First-principles data

With DFT-PBE, we obtain for the (11-20) facet of TiAl (titanium aluminide) in P-6m2 (5.8 Å slab) a surface energy σ of 1.46 J/m².
Calculations on the (11-20) facet of NiFe in R-3m (8.7 Å slab) with PET-OMat-S (machine-learned potential) yield a surface energy σ of 2.33 J/m².
Calculations on the (100) facet of Ti4O5 in I4/m (6.6 Å slab) with CHGNet 0.3.0 (machine-learned potential) yield a surface energy σ of 0.54 J/m².
Calculations on the (110) facet of IrMn in P4/mmm (3.7 Å slab) with DFT-PBE (remark: doubtful: it includes the strain energy of another functional's geometry) yield a surface energy σ of 2.88 J/m².
Calculations on the (100) facet of Ti2Pt2AlAs in Pmn2_1 (3.9 Å slab) with PET-OMAD-S (machine-learned potential) yield a surface energy σ of 1.62 J/m².
With DFT-PBE, we obtain for the (100) surface of RuNiGe2 in P21 (14.3 Å film) a surface energy σ of 1.40 J/m².
With MACE-MPA-0 (machine-learned potential), we obtain for the (110) facet of VCo2Sn in Fm-3m (6.4 Å slab) a surface energy σ of 1.44 J/m².
With DFT-r2SCAN, we obtain for the (100) facet of ordered Ta0.5Nb0.5N in Imm2 (4.4 Å slab) (remark: doubtful: it includes the strain energy of another functional's geometry) a surface energy σ of 3.37 J/m².
With DFT-r2SCAN, we obtain for the (100) surface of TiNbO4 in I-4m2 (7.9 Å film) (remark: doubtful: it includes the strain energy of another functional's geometry) a surface energy σ of 0.80 J/m².
With DFT-PBEsol, we obtain for the (110) facet of Ta (tantalum metal) in Im-3m (13.9 Å slab) a surface energy σ of 2.62 J/m². Measurements on Ta (Im-3m) find a mean surface energy of 2.5 J/m² (solid at melting point).
Calculations on the (100) facet of Co2NiCu in I4/mmm (5.1 Å slab) with EAM (force field) yield a surface energy σ of 1.89 J/m².
Calculations on the (010) facet of CoPtSi2 in Pmc2_1 (11.8 Å slab) with PW91 (remark: doubtful: it includes the strain energy of another functional's geometry) yield a surface energy σ of 1.97 J/m².